wurtzite ZnO (P63mc)
functional: PBEsol
calculated E$_g$^dir: 0.704 eV
experiment: band gap 3.2 eV (bulk)

PbAl$_2$ZrO$_6$ (No. 44), biaxially strained by -1.5% in the (010) plane
functional: SevenNet-l3i5 (machine-learned potential)
mean atomic volume: 10.7 Å3/atom

WReS$_3$Te (No. 156)
functional: vdW-DF-C09
calculated VBM–CBM gap: 0.00 eV

LiSi (No. 71)
functional: LDA+SOC
calculated VBM–CBM gap: 0.00 eV